First-principles data

Bi$_4$O$_9$Sc$_2$ (C2/m, monoclinic) was studied in DFT (r2SCAN), where its hole effective mass (harmonic mean over directions) equals 0.884 m₀.